DFT-HSE06 predicts that Sn₂SeS₃ (space group R3̄m) has a theoretical energy gap of 1.6 eV. DFT (LDA) gives fcc Ca (space group Fm-3m) (+3% uniaxial strain along [111], other dimensions held) a resistivity–mean free path product in the basal plane of 12.46 10⁻¹⁶ Ω m², a ρλ along the c-axis of 15.54 10⁻¹⁶ Ω m², a strain energy per atom of 3.553 meV/atom and an applied uniaxial stress (σ > 0 for tension) of 1.122 GPa. optB88-vdW predicts that CsAgC₂ (space group P4/mmm) has an elastic stiffness constant C33 of 224.8 GPa, an elastic stiffness constant C44 of 1.23 GPa and a Poisson's ratio (Voigt–Reuss–Hill average) of 0.309. DFT-r2SCAN predicts that La2NiSi (space group R3m) has a theoretical density of 6.604 g cm⁻³, a mean nearest-neighbour distance of 2.712 Å, a lattice constant a of 4.231 Å and an average Si-site bond length (3 nearest neighbors) of 2.457 Å. DFT-HSE06 predicts that HfZrCN (space group I4₁md) (remark: without LO-TO splitting) has a highest optical phonon frequency at Γ of 600 cm-1. DFT-r2SCAN gives Cs₂KSc₃Te₆ (space group C2/m) a formation energy from the elements of -1.5 eV/atom. PET-MAD-S 1.6 (machine-learned potential) predicts that B3 BeS (+1% (110) biaxial strain) has a strain energy per atom of 2.043 meV/atom and an average in-plane stress (σxx + σyy)/2 (tensile > 0) of 2.193 GPa. SevenNet-l3i5 (machine-learned potential) predicts that B₃AlN₃As (space group Amm2) (at 1.5 gigapascals) has a lowest zone-centre optic mode frequency (negative when imaginary) of -289.4 cm-1.